Formula; Symmetry; Method; Atomic volume [Å³ per atom]
Li2MgPdO4; P2/m, no. 10; DFT (r2SCAN); 9.2